Simulation summary

cubic indium sesquioxide, S substitutional on O, charge +1, spin 1/2, about C1 symmetry, nucleus: In with 5 O at 2.08 to 2.34 Å and 1 S at 2.36 Å, 2.36 Å from the atom with the most spin; r2SCAN on HSE06 geometries (remark: this charge is never the stable one; the isotropic part lacks core polarization); isotropic ¹¹⁵In hyperfine coupling a: -30.9 MHz; axial ¹¹⁵In hyperfine coupling b (A∥ = a + 2b): 3.78 MHz
IGZO (InGaZnO4) (P2/m, monoclinic), interstitial O, Ga and Zn ordered in rows, charge -1, spin 1/2, about Cs symmetry, nucleus: In with 7 O at 2.17 to 2.36 Å, 3.94 Å from the atom with the most spin; HSE06 (remark: this charge is never the stable one; the state is in doubt; the isotropic part lacks core polarization); isotropic ¹¹⁵In hyperfine coupling a: -81.9 MHz; axial ¹¹⁵In hyperfine coupling b (A∥ = a + 2b): 2.15 MHz
zincblende indium(III) phosphide (F-43m, cubic), O substitutional on P, charge 0, spin 1/2, about Td symmetry, nucleus: In with 4 P at 2.56 to 2.58 Å, 6.38 Å from the atom with the most spin, mean of 12 alike; DD-PBE0 on HSE06 geometries (remark: the isotropic part lacks core polarization); isotropic ¹¹⁵In hyperfine coupling a: 80.5 MHz; axial ¹¹⁵In hyperfine coupling b (A∥ = a + 2b): 2.76 MHz
diamond cubic silicon (Fd-3m, cubic), vacancy–In complex (V_Si–In_Si), charge -1, spin 1, about D3d symmetry, nucleus: In with 6 Si at 2.83 to 2.85 Å, part of the defect, 2.83 Å from the atom with the most spin; HSE06 (remark: the isotropic part lacks core polarization); isotropic ¹¹⁵In hyperfine coupling a: -373 MHz; axial ¹¹⁵In hyperfine coupling b (A∥ = a + 2b): 3.47 MHz